DFT results

| Formula | Space group | System | Functional | Remark | Result |
|---|---|---|---|---|---|
| Al8N7P | Cm | Si on the N site (site 1 of 7), 1 in 14 | TASK | - | M_tot per cell 1 Bohr magnetons; largest local magnetic moment (spin contribution) 0.198 Bohr magnetons |
| CdCrF6 | R-3 | Bi on the Cd site, 1 in 4 | mTASK | - | M_tot per cell 9 Bohr magnetons; largest local magnetic moment (spin contribution) 2.501 Bohr magnetons |
| Sr3Al3Ge2SbO14 | P321 | Ag substituting for Sr, 1 in 6 | PBEsol+SOC | - | M_tot per cell 0.982 Bohr magnetons; largest local magnetic moment (spin contribution) 0.346 Bohr magnetons; largest single-atom μ_orb (magnitude) 0.069 Bohr magnetons |
| M-type lutetium tantalate | - | Zn on the Ta site, 1 in 4 | PBEsol | - | M_tot per cell 3 Bohr magnetons; largest local magnetic moment (spin contribution) 0.613 Bohr magnetons |
| Ba3RuCu2O9 | P-3m1 | neutral Ru on the Cu site, 30-atom cell | HSE06 | doubtful | M_tot per cell 1 Bohr magnetons; largest local magnetic moment (spin contribution) 1.964 Bohr magnetons |
| Na3NbS2Se2 | Fmm2 | neutral Se on the Nb site, 32-atom cell | PBEsol | - | M_tot per cell 0.995 Bohr magnetons; largest local magnetic moment (spin contribution) 0.229 Bohr magnetons |
| ordered W0.375Mo0.625 | Im-3m | Fe on the Mo site (next to 8 Mo), 1 in 20 | PBEsol | doubtful | M_tot per cell 3.005 Bohr magnetons |
| scandium niobate (ScNbO4) | Pnc2 | Hf on the Nb site, 1 in 4 | mBEEF | - | M_tot per cell 1 Bohr magnetons; largest local magnetic moment (spin contribution) 0.237 Bohr magnetons |
| mercury telluride (HgTe) | P3221 | Fe on the Hg site, 1 in 12 | r²SCAN+rVV10 | - | M_tot per cell 4 Bohr magnetons; largest local magnetic moment (spin contribution) 3.425 Bohr magnetons |
| Ti6TaCo5 | Immm | neutral Ti vacancy (next to 7 Co, 1 Ta and 6 Ti), 24-atom cell | PBEsol | doubtful | M_tot per cell 2.25 Bohr magnetons |
| Rb2MoOBr5 | I4mm | Ta on the Mo site, 1 in 4 | WC | - | M_tot per cell 3 Bohr magnetons; largest local magnetic moment (spin contribution) 0.828 Bohr magnetons |
| La6IrO12 | R-3 | neutral La self-interstitial, 38-atom cell | r²SCAN+D3(BJ)-ATM | - | M_tot per cell 3 Bohr magnetons |
| La2W2O9 | P-1 | Sr on the La site (site 2 of 2), 1 in 4 | r2SCAN | - | M_tot per cell 1 Bohr magnetons; largest local magnetic moment (spin contribution) 0.515 Bohr magnetons |
| SnNb2MoS8 | P3m1 | neutral S vacancy (site 7 of 8), 36-atom cell | HSE12 | - | M_tot per cell 7.875 Bohr magnetons; largest local magnetic moment (spin contribution) 0.637 Bohr magnetons |
| MgCdZn2Se4 | Cm | Sb substituting for Se (next to 1 Cd, 1 Mg and 2 Zn), 1 in 16 | r²SCAN+rVV10 | - | M_tot per cell 1 Bohr magnetons; largest local magnetic moment (spin contribution) 0.279 Bohr magnetons |
| GeSi2 | P63/mmc | neutral Si vacancy (next to 4 Si), 36-atom cell | GAM | doubtful: the moment doesn't fit the electron count, so bands are partly filled on this k-mesh | M_tot per cell 0.612 Bohr magnetons; largest local magnetic moment (spin contribution) 0.075 Bohr magnetons |
| scheelite-type hafnium germanate | - | Li on the Ge site, 1 in 8 | AK13 | - | M_tot per cell 3 Bohr magnetons; largest local magnetic moment (spin contribution) 0.493 Bohr magnetons |
| Zr2TiGeO8 | C222 | vanadium on the Ti site, 1 in 4 | r²SCAN+D3(BJ) | - | M_tot per cell 1 Bohr magnetons; largest local magnetic moment (spin contribution) 0.814 Bohr magnetons |
| BeZn4Se3Te2 | Imm2 | Li on the Zn site (site 2 of 4), 1 in 12 | HSE06 | doubtful | M_tot per cell 0.000 Bohr magnetons; largest local magnetic moment (spin contribution) 0.000 Bohr magnetons |
| α-copper(II) orthovanadate | - | Au on the Cu site (4-fold site), 1 in 6 | vdW-DF-C09 | - | M_tot per cell 2.04 Bohr magnetons; largest local magnetic moment (spin contribution) 0.419 Bohr magnetons |
| In4Ga2P5As | Pm | neutral In vacancy (site 2 of 4), 24-atom cell | DSH | doubtful | M_tot per cell 0.500 Bohr magnetons; largest local magnetic moment (spin contribution) 0.076 Bohr magnetons |
| MnPt8 | I4/mmm | neutral Mn on the Pt site (next to 1 Mn and 11 Pt), 27-atom cell | r2SCAN | doubtful | M_tot per cell 18.75 Bohr magnetons |
| ordered In0.2Al0.8As0.2Sb0.8 | R3m | neutral Sb vacancy (site 2 of 4), 70-atom cell | SCAN+rVV10 | doubtful: the moment doesn't fit the electron count, so bands are partly filled on this k-mesh | M_tot per cell 0.500 Bohr magnetons; largest local magnetic moment (spin contribution) 0.080 Bohr magnetons |
| CsH | P-6m2 | neutral H vacancy, 36-atom cell | WC | - | M_tot per cell 1 Bohr magnetons; largest local magnetic moment (spin contribution) 0.125 Bohr magnetons |